First-principles data

## HfNbTi2O8 (Pmmm, orthorhombic), biaxially strained by -1.2% in the (001) plane
optB88-vdW results
density of states within about 0.4 eV of the Fermi level: 0.422 states/eV per atom